When monoclinic strontium scandium chloride SrScCl5 (P21/c) is calculated with r2SCAN, the density is 2.66 g cm⁻³, the E_compound − E_competing phases is 27 meV atom⁻¹ and the E_coh per atom is 4.35 eV/atom. We ran r2SCAN on LaCu2AuSi (I4mm) and found that its density is 8.86 g cm⁻³, its E_coh per atom is 4.48 eV/atom and its electronic density of states at the Fermi level N(E_F) is 0.477 per eV per atom. We ran PBE on orthorhombic potassium titanium chromium hydride KTiCrH7 (Cmme) and found that its density is 2.59 g cm⁻³, its E_compound − E_competing phases is 46 meV atom⁻¹ and its E_coh per atom is 2.76 eV/atom. When rhombohedral rubidium palladium arsenide Rb2Pd7As4 (R-3m) is calculated with PBEsol, the density is 7.50 g cm⁻³ and the electronic density of states at the Fermi level N(E_F) is 0.54 per eV per atom. We ran r2SCAN+rVV10 on ZrVCrIn (F-43m) and found that its density is 7.11 g cm⁻³, its E_compound − E_competing phases is -9 meV atom⁻¹ and its E_coh per atom is 4.56 eV/atom. When orthorhombic calcium vanadium oxide CaV2O5 (Pmmn) is calculated with r2SCAN, the density is 3.70 g cm⁻³, the E_compound − E_competing phases is -13 meV atom⁻¹ and the E_coh per atom is 6.12 eV/atom. When YCo2Ge2 (I4/mmm) is calculated with r2SCAN, the density is 7.40 g cm⁻³, the E_compound − E_competing phases is -67 meV atom⁻¹, the E_coh per atom is 4.82 eV/atom and the electronic density of states at the Fermi level N(E_F) is 0.48 per eV per atom. We ran r2SCAN+rVV10 on Cs3Ag2O4 (Cmcm) and found that its density is 5.66 g cm⁻³ and its E_coh per atom is 3.18 eV/atom. When Na4LiF5 (C2/m) is calculated with r2SCAN, the density is 2.84 g cm⁻³, the E_compound − E_competing phases is 29 meV atom⁻¹ and the E_coh per atom is 3.99 eV/atom. When hexagonal strontium silver germanide SrAgGe (P-6m2) is calculated with r2SCAN, the density is 5.95 g cm⁻³, the E_coh per atom is 3.32 eV/atom and the electronic density of states at the Fermi level N(E_F) is 0.40 per eV per atom. When Ca2FeN2 (C2/m) is calculated with r2SCAN, the density is 3.49 g cm⁻³, the E_compound − E_competing phases is -27 meV atom⁻¹ and the E_coh per atom is 4.58 eV/atom. When orthorhombic lithium scandium titanium oxide LiScTiO4 (Pmc21) is calculated with r2SCAN, the density is 3.60 g cm⁻³, the E_compound − E_competing phases is 33 meV atom⁻¹ and the E_coh per atom is 6.37 eV/atom. We ran r2SCAN on monoclinic strontium bismuth antimonide SrBiSb (P21/m) and found that its density is 6.91 g cm⁻³, its E_compound − E_competing phases is 16 meV atom⁻¹, its E_coh per atom is 2.96 eV/atom and its electronic density of states at the Fermi level N(E_F) is 0.144 per eV per atom. We ran r2SCAN+U+rVV10 on 4H-barium manganite and found that its density is 6.34 g cm⁻³ and its E_compound − E_competing phases is 8 meV atom⁻¹. When BaMnO3 (β, hexagonal, P63/mmc) is measured, the density is 6.11 g/cm³ (X-ray density). We ran r2SCAN on hexagonal sodium cadmium arsenide NaCdAs (P63/mmc) and found that its density is 4.80 g cm⁻³ and its E_coh per atom is 2.11 eV/atom. When tetragonal cesium rubidium manganese chloride Cs2RbMnCl6 (I4/m) is calculated with r2SCAN+rVV10, the density is 3.26 g cm⁻³, the E_compound − E_competing phases is 26 meV atom⁻¹ and the E_coh per atom is 3.38 eV/atom. When cubic strontium calcium iron oxide SrCaFe2O6 (Fm-3m) is calculated with r2SCAN+U, the density is 5.01 g cm⁻³, the E_compound − E_competing phases is 22 meV atom⁻¹ and the electronic density of states at the Fermi level N(E_F) is 0.11 per eV per atom. We ran r2SCAN+rVV10 on orthorhombic intermetallic K4ZnBi2 (C2221) and found that its density is 3.81 g cm⁻³, its E_compound − E_competing phases is -25 meV atom⁻¹ and its E_coh per atom is 1.96 eV/atom. When orthorhombic lithium lead indium oxide LiPbInO4 (Imma) is calculated with r2SCAN, the density is 6.88 g cm⁻³, the E_compound − E_competing phases is 11 meV atom⁻¹ and the E_coh per atom is 4.13 eV/atom. We ran r2SCAN+rVV10 on SrBiO2Br (Cmmm) and found that its density is 6.45 g cm⁻³, its E_compound − E_competing phases is 23 meV atom⁻¹ and its E_coh per atom is 4.50 eV/atom. We ran r2SCAN+rVV10 on orthorhombic lithium tetrafluoroberyllate (Pnma) and found that its density is 2.63 g cm⁻³, its E_compound − E_competing phases is -4 meV atom⁻¹ and its E_coh per atom is 4.87 eV/atom. We ran r2SCAN on orthorhombic Ta3O7F (Cmm2) and found that its density is 8.43 g cm⁻³, its E_compound − E_competing phases is -11 meV atom⁻¹ and its E_coh per atom is 7.22 eV/atom. When ReP2O7 (R-3) is calculated with r2SCAN, the density is 4.37 g cm⁻³, the E_compound − E_competing phases is 5 meV atom⁻¹ and the E_coh per atom is 5.49 eV/atom. We ran r2SCAN on monoclinic strontium copper rhenium oxide Sr2CuReO6 (P21/c) and found that its density is 6.84 g cm⁻³ and its E_coh per atom is 5.45 eV/atom. When tetragonal manganese ruthenium silicide MnRu4Si3 (P4/mmm) is calculated with PBE, the density is 8.82 g cm⁻³, the E_compound − E_competing phases is 27 meV atom⁻¹, the E_coh per atom is 6.09 eV/atom and the electronic density of states at the Fermi level N(E_F) is 0.42 per eV per atom. We ran PBE on trigonal protactinium uranium nitride Pa3UN6 (P3m1) and found that its density is 11.77 g cm⁻³, its E_compound − E_competing phases is 65 meV atom⁻¹, its E_coh per atom is 7.44 eV/atom and its electronic density of states at the Fermi level N(E_F) is 1.04 per eV per atom. When orthorhombic TlPo2O6 (Immm) is calculated with r2SCAN, the density is 10.10 g cm⁻³, the E_compound − E_competing phases is 159 meV atom⁻¹, the E_coh per atom is 3.39 eV/atom and the electronic density of states at the Fermi level N(E_F) is 0.55 per eV per atom. We ran PBE on Ca2LuNbO6 (P21/c) and found that its density is 5.64 g cm⁻³, its E_compound − E_competing phases is 2 meV atom⁻¹ and its E_coh per atom is 6.48 eV/atom. When tetragonal francium cesium selenide FrCsSe2 (I-4m2) is calculated with r2SCAN, the density is 3.65 g cm⁻³ and the E_compound − E_competing phases is 141 meV atom⁻¹. When trigonal potassium iron oxide KFe4O7 (P312) is calculated with r2SCAN, the density is 4.05 g cm⁻³, the E_coh per atom is 4.97 eV/atom and the electronic density of states at the Fermi level N(E_F) is 0.261 per eV per atom. We ran PBEsol on Cr3N (P6322) and found that its density is 7.14 g cm⁻³ and its electronic density of states at the Fermi level N(E_F) is 0.90 per eV per atom. When monoclinic sodium nickel fluoride NaNi2F6 (C2) is calculated with r2SCAN+rVV10, the density is 3.96 g cm⁻³, the E_compound − E_competing phases is 18 meV atom⁻¹ and the E_coh per atom is 4.14 eV/atom.